Computed values

Within HSE06 ΔSCF on r2SCAN+rVV10 geometries, a surface Hf atom (bonded to 4 O and 2 F, and to C of the adsorbate; 1.1 Å below the adsorbate-free surface's top heavy atom) beside intact adsorbed SiMe3(NHSiMe3) on fluorinated monoclinic HfO2(001), with 7.6 bridging F per nm² (coverage 0.95 per nm²) (remark: its lab check passed, but had no case like this; one of several forms of this termination; the surface is metastable, as it has a lower form; its calibration, in a metal, may not carry over; less sure, as electrons probably drifted into a level that the hole pulls down; less sure for a transition metal in a compound) is found to have a binding energy Eb of the hafnium 4f7/2 level with respect to the vacuum level of the surface without adsorbates (calibrated to one measured line) of 22.75 eV.